Computed values

| Formula | Space group | System | Theory | Remark | Result |
|---|---|---|---|---|---|
| Li2SnMoO6 | R-3 | - | PET-OMAD-S (machine-learned potential) | - | V/N 10 Å^3/atom |
| Ga1 In1 Te2 | P3m1, trigonal | - | PBE+D3(BJ) | doubtful: the gap is so narrow that the bands may be crossed or inverted | calculated smallest direct gap 0.278 eV |
| Cl2 Mo1 P2 Re1 | P-6m2, hexagonal | at 2 GPa | LAK | - | near-Fermi-level density of states (DOS, window half-width ≈ 0.2 eV) 0.663 states/eV per atom |
| Cl9 K3 Sb2 | P321, trigonal | +1.5% biaxial strain parallel to (0001) | MACE-MPA-0 (machine-learned potential) | - | V/N 35 Å^3/atom |
| A15 Nb3Sn | Pm-3n | at 3 GPa | DFT-r2SCAN | - | near-Fermi-level density of states (DOS, window half-width ≈ 0.2 eV) 1.375 states/eV per atom |
| L21 CrMn2Al | Fm-3m, cubic | - | DFT-PBEsol | doubtful | near-Fermi-level density of states (DOS, window half-width ≈ 0.2 eV) 0.667 states/eV per atom; ⟨vF⟩ 2.558 10⁵ m/s; spin polarisation of the electronic states near the Fermi level -73.23 %; maximum spin magnetic moment on a single atom 0.893 μ_B |
| Cd7 Mg1 Se8 | P3m1, trigonal | - | PET-OMat-S (machine-learned potential) | - | c44 14.09 GPa; Poisson's ratio (Hill) 0.344; longitudinal sound velocity vl (polycrystalline) 3.617 km s⁻¹; vt (polycrystal) 1.765 km s⁻¹; ΘD (elastic) 191.0 K |
| Bi1 Mn2 O6 Sr1 | I4mm, tetragonal | uniaxially strained by -2.4% along [100] | MACE-MPA-0 (machine-learned potential) | - | energy difference ΔE with respect to the unstrained lattice 4.200 meV atom⁻¹; applied uniaxial stress (σ > 0 for tension) -4.626 GPa |